A Na_In center in indium gallium zinc oxide (R3m, rhombohedral) (ordered model, charge q = 0, n_def = 1×10²⁰ cm⁻³) was studied in r²SCAN + T-matrix and Boltzmann transport (remark: this method missed its lab check; the real, disordered material conducts heat much less well), where its mode-averaged phonon-defect scattering rate at ν = 0.5 THz equals 0.17 ns⁻¹, its mode-averaged phonon-defect scattering rate at ν = 1 THz equals 3.1 ns⁻¹, its mode-averaged phonon-defect scattering rate at ν = 1.5 THz equals 21 ns⁻¹, its mode-averaged phonon-defect scattering rate at ν = 2 THz equals 51 ns⁻¹, its mode-averaged phonon-defect scattering rate at ν = 3 THz equals 91 ns⁻¹ and its mode-averaged phonon-defect scattering rate at ν = 4 THz equals 110 ns⁻¹.